cubic Hf3SnO8 (P-43m) | PBEsol (remark: without LO-TO splitting) | highest optical phonon frequency at Γ: 709 cm^-1
orthorhombic AgCOBr (Pmn21) | rVV10 (remark: without LO-TO splitting) | highest optical phonon frequency at Γ: 2063 cm^-1
GaAl7N8 (Cmmm), +2% biaxial strain in the (001) plane | PBEsol (remark: without LO-TO splitting) | highest optical phonon frequency at Γ: 724 cm^-1
RaAgSF (P4/nmm) | PET-MAD-S 1.6 (machine-learned potential) (remark: without LO-TO splitting) | highest optical phonon frequency at Γ: 270 cm^-1
orthorhombic NaLi2Zr3Rh3Sn3 (Imm2), at 12 GPa | PET-MAD-S 1.6+D3(BJ) (machine-learned potential) (remark: without LO-TO splitting) | highest optical phonon frequency at Γ: 412 cm^-1
triclinic BaB2SiSe6 (P1) | PBEsol (remark: without LO-TO splitting) | highest optical phonon frequency at Γ: 625 cm^-1
SrZnO2 (Pnma), at 8 GPa | PET-OMat-S (machine-learned potential) (remark: without LO-TO splitting) | highest optical phonon frequency at Γ: 580 cm^-1
trigonal ordered In0.5Ga0.5Te (P3m1) | r2SCAN+D3(BJ) (remark: without LO-TO splitting) | highest optical phonon frequency at Γ: 248 cm^-1
Na3LuI6 (R3) | PBEsol (remark: without LO-TO splitting) | highest optical phonon frequency at Γ: 150 cm^-1
orthorhombic InGa2P3 (Cmc21) | r2SCAN (remark: without LO-TO splitting) | highest optical phonon frequency at Γ: 384 cm^-1
In2SbSe (P4/mmm) | r2SCAN (remark: without LO-TO splitting) | highest optical phonon frequency at Γ: 164 cm^-1
hexagonal Ni3In2Ge (P6/mmm), (11-20)-plane biaxial strain: -2.4% | PET-MAD-S 1.6 (machine-learned potential) (remark: without LO-TO splitting) | highest optical phonon frequency at Γ: 308 cm^-1
tetragonal LaCoGe3 (I4mm) | HSE06 (remark: without LO-TO splitting) | highest optical phonon frequency at Γ: 283 cm^-1
NbNiIrPt (Pmmm) | PBEsol (remark: without LO-TO splitting) | highest optical phonon frequency at Γ: 197 cm^-1
rhombohedral In6GaP4As3 (R3m) | PBEsol (remark: without LO-TO splitting) | highest optical phonon frequency at Γ: 325 cm^-1
rhombohedral ordered In0.8Ga0.2Sb (R3m) | PBEsol (remark: without LO-TO splitting) | highest optical phonon frequency at Γ: 202 cm^-1
Rb2ZrBr5I (I4mm) | PBEsol (remark: without LO-TO splitting) | highest optical phonon frequency at Γ: 228 cm^-1
In4GeSb2Se (I-42m) | PBEsol+D3(BJ) (remark: without LO-TO splitting) | highest optical phonon frequency at Γ: 235 cm^-1
orthorhombic ordered GeSe1.5S0.5 (Fmm2) | r2SCAN (remark: without LO-TO splitting) | highest optical phonon frequency at Γ: 358 cm^-1
Rb2SeBr4I2 (C2/m) | r2SCAN (remark: without LO-TO splitting) | highest optical phonon frequency at Γ: 206 cm^-1
orthorhombic HgZnSTe (I212121) | PBEsol (remark: without LO-TO splitting) | highest optical phonon frequency at Γ: 294 cm^-1
BeZn4STe4 (I-4) | r2SCAN (remark: without LO-TO splitting) | highest optical phonon frequency at Γ: 439 cm^-1
monoclinic Nb3VSe10 (Pm) | rVV10 (remark: without LO-TO splitting) | highest optical phonon frequency at Γ: 373 cm^-1
hexagonal ordered Hf0.5Zr0.5B2 (P6/mmm) | PBEsol (remark: without LO-TO splitting) | highest optical phonon frequency at Γ: 810 cm^-1